Within PBEsol on HSE06 geometries, Ag at an interstitial site in α-quartz SiO₂ (P3₂21, no. 154) (+2 charge state, S = 1/2, symmetry close to C2) is found to have an integrated spin density summed over all Ag sites of 0.42 electrons, an integrated spin density summed over all O sites of 0.58 electrons and an integrated spin density summed over all Si sites of 0.00 electrons.